Calculated properties

Formula	Symmetry	System	Functional	Remark	Result
AgCd2InS4	I-42m	electrons	r2SCAN + spin-orbit coupling	-	maximum PF/τ at 300 K 1.5 ×10¹⁰ W/(m K² s); maximum PF/τ at 600 K 4.2 ×10¹⁰ W/(m K² s); maximum PF/τ at 900 K 7.5 ×10¹⁰ W/(m K² s)
Zn3GaB6PO12	R3m, #160	conduction-band electrons	HSE06 + spin-orbit coupling	-	maximum PF/τ at 300 K 3.1 ×10¹⁰ W/(m K² s); maximum PF/τ at 600 K 8.3 ×10¹⁰ W/(m K² s); maximum PF/τ at 900 K 16 ×10¹⁰ W/(m K² s)
Ba2InNbO6	Fm-3m, #225	holes	r2SCAN + spin-orbit coupling	-	maximum PF/τ at 300 K 35 ×10¹⁰ W/(m K² s); maximum PF/τ at 600 K 61 ×10¹⁰ W/(m K² s); maximum PF/τ at 900 K 74 ×10¹⁰ W/(m K² s)
Li4SrN2	I4_1/amd, #141	conduction-band electrons	r2SCAN + spin-orbit coupling	-	largest ratio of power factor to scattering time at 300 K with a thermopower of at least 100 μV/K in magnitude 2.3 ×10¹⁰ W/(m K² s); largest ratio of power factor to scattering time at 600 K with a thermopower of at least 100 μV/K in magnitude 6.4 ×10¹⁰ W/(m K² s); largest ratio of power factor to scattering time at 900 K with a thermopower of at least 100 μV/K in magnitude 20 ×10¹⁰ W/(m K² s)
Y2S3	Pnma, #62	conduction-band electrons	HSE06 + spin-orbit coupling	-	maximum PF/τ at 300 K 2.9 ×10¹⁰ W/(m K² s); maximum PF/τ at 600 K 8.0 ×10¹⁰ W/(m K² s); maximum PF/τ at 900 K 14 ×10¹⁰ W/(m K² s)
Mg(IO3)2	P2_1, #4	holes	r2SCAN + spin-orbit coupling	The holes are so heavy that they may hop rather than move in bands, which the calculation assumes	maximum PF/τ at 300 K 9.2 ×10¹⁰ W/(m K² s); maximum PF/τ at 600 K 14 ×10¹⁰ W/(m K² s); maximum PF/τ at 900 K 15 ×10¹⁰ W/(m K² s)
ordered In0.5Ga0.5S	I4/mcm, #140	conduction-band electrons	HSE06 + spin-orbit coupling	-	maximum PF/τ at 300 K 2.5 ×10¹⁰ W/(m K² s); maximum PF/τ at 600 K 7.0 ×10¹⁰ W/(m K² s); maximum PF/τ at 900 K 14 ×10¹⁰ W/(m K² s)
AgCuS	Cmcm, #63	holes	HSE06 + spin-orbit coupling	-	largest ratio of power factor to scattering time at 300 K with a thermopower of at least 100 μV/K in magnitude 4.4 ×10¹⁰ W/(m K² s); largest ratio of power factor to scattering time at 600 K with a thermopower of at least 100 μV/K in magnitude 23 ×10¹⁰ W/(m K² s)
ordered CdSn0.5Ge0.5As2	I-4, #82	conduction-band electrons	r2SCAN + spin-orbit coupling	The undoped crystal's own electrons and holes change the coefficient by 10 μV/K or more up to 10¹⁸ per cm³ at 600 K and up to 10¹⁸ at 900 K, and the second set's often at heavier doping and lower temperature too. Those values hang on the gap, and on giving electrons and holes the same relaxation time. r2SCAN usually makes a gap too narrow. HSE06 gives these bands a gap of 0.39 eV	maximum PF/τ at 300 K 0.43 ×10¹⁰ W/(m K² s); maximum PF/τ at 600 K 1.5 ×10¹⁰ W/(m K² s); maximum PF/τ at 900 K 3.5 ×10¹⁰ W/(m K² s)
LiAsF6	R-3, #148	conduction-band electrons	HSE06 + spin-orbit coupling	-	maximum PF/τ at 300 K 4.2 ×10¹⁰ W/(m K² s); maximum PF/τ at 600 K 11 ×10¹⁰ W/(m K² s); maximum PF/τ at 900 K 19 ×10¹⁰ W/(m K² s)
GeSbTe3	R-3, #148	conduction-band electrons	HSE06 + spin-orbit coupling	-	maximum PF/τ at 300 K 21 ×10¹⁰ W/(m K² s); maximum PF/τ at 600 K 45 ×10¹⁰ W/(m K² s); maximum PF/τ at 900 K 59 ×10¹⁰ W/(m K² s)
cubic perovskite SrSnO3	-	holes	HSE06 + spin-orbit coupling	-	maximum PF/τ at 300 K 31 ×10¹⁰ W/(m K² s); maximum PF/τ at 600 K 61 ×10¹⁰ W/(m K² s); maximum PF/τ at 900 K 83 ×10¹⁰ W/(m K² s)
In4As3P	Pmm2	holes	HSE06 + spin-orbit coupling	-	maximum PF/τ at 300 K 7.7 ×10¹⁰ W/(m K² s); maximum PF/τ at 600 K 26 ×10¹⁰ W/(m K² s); maximum PF/τ at 900 K 50 ×10¹⁰ W/(m K² s)
LaZn2PN4	I-42m	holes	HSE06 + spin-orbit coupling	-	maximum PF/τ at 300 K 30 ×10¹⁰ W/(m K² s); maximum PF/τ at 600 K 68 ×10¹⁰ W/(m K² s); maximum PF/τ at 900 K 88 ×10¹⁰ W/(m K² s)
KLaSi(CN2)4	P2_12_12, #18	holes	r2SCAN + spin-orbit coupling	-	maximum PF/τ at 300 K 8.9 ×10¹⁰ W/(m K² s); maximum PF/τ at 600 K 13 ×10¹⁰ W/(m K² s); maximum PF/τ at 900 K 13 ×10¹⁰ W/(m K² s)
Ga2Te3	I4_1md, #109	holes	HSE06 + spin-orbit coupling	-	maximum PF/τ at 300 K 4.0 ×10¹⁰ W/(m K² s); maximum PF/τ at 600 K 14 ×10¹⁰ W/(m K² s); maximum PF/τ at 900 K 25 ×10¹⁰ W/(m K² s)
KTbGeS4	P2_1, #4	holes	HSE06	-	maximum PF/τ at 300 K 11 ×10¹⁰ W/(m K² s); maximum PF/τ at 600 K 19 ×10¹⁰ W/(m K² s); maximum PF/τ at 900 K 26 ×10¹⁰ W/(m K² s)
LiDyS2	R-3m, #166	holes	HSE06	-	maximum PF/τ at 300 K 9.7 ×10¹⁰ W/(m K² s); maximum PF/τ at 600 K 30 ×10¹⁰ W/(m K² s); maximum PF/τ at 900 K 58 ×10¹⁰ W/(m K² s)
TmCuSn	P6_3/mmc, #194	conduction-band electrons	r2SCAN + spin-orbit coupling	The undoped crystal's own electrons and holes change the coefficient by 10 μV/K or more up to 10²¹ per cm³ at 300 K, up to 10²¹ at 600 K and up to 10²¹ at 900 K, and the second set's often at heavier doping and lower temperature too. Those values hang on the overlap, and on giving electrons and holes the same relaxation time. r2SCAN can close a real gap. In the DFT code and without spin-orbit coupling, HSE06 gives these bands no gap	maximum PF/τ at 300 K 0.089 ×10¹⁰ W/(m K² s); maximum PF/τ at 600 K 0.45 ×10¹⁰ W/(m K² s); maximum PF/τ at 900 K 1.5 ×10¹⁰ W/(m K² s)
β-Ba3Y(BO3)3	-	holes	r2SCAN + spin-orbit coupling	The holes are so heavy that they may hop rather than move in bands, which the calculation assumes	maximum PF/τ at 300 K 11 ×10¹⁰ W/(m K² s); maximum PF/τ at 600 K 11 ×10¹⁰ W/(m K² s); maximum PF/τ at 900 K 9.5 ×10¹⁰ W/(m K² s)
In8As7P	F-43m	electrons	HSE06 + spin-orbit coupling	-	maximum PF/τ at 300 K 0.68 ×10¹⁰ W/(m K² s); maximum PF/τ at 600 K 1.9 ×10¹⁰ W/(m K² s); maximum PF/τ at 900 K 3.6 ×10¹⁰ W/(m K² s)
Ge3Te2Se	Pmmn	holes	r2SCAN + spin-orbit coupling	The undoped crystal's own electrons and holes change the coefficient by 10 μV/K or more up to 10¹⁹ per cm³ at 600 K and up to 10²⁰ at 900 K, and the second set's often at heavier doping and lower temperature too. Those values hang on the gap, and on giving electrons and holes the same relaxation time. r2SCAN usually makes a gap too narrow. HSE06 gives these bands a gap of 0.45 eV	maximum PF/τ at 300 K 23 ×10¹⁰ W/(m K² s); maximum PF/τ at 600 K 67 ×10¹⁰ W/(m K² s); maximum PF/τ at 900 K 110 ×10¹⁰ W/(m K² s)
AuPO4	C2/c, #15	conduction-band electrons	r2SCAN + spin-orbit coupling	The electrons are so heavy that they may hop rather than move in bands, which the calculation assumes	maximum PF/τ at 300 K 11 ×10¹⁰ W/(m K² s); maximum PF/τ at 600 K 17 ×10¹⁰ W/(m K² s); maximum PF/τ at 900 K 18 ×10¹⁰ W/(m K² s)
CsCl-type SrS	-	holes	r2SCAN + spin-orbit coupling	-	largest ratio of power factor to scattering time at 600 K with a thermopower of at least 100 μV/K in magnitude 41 ×10¹⁰ W/(m K² s)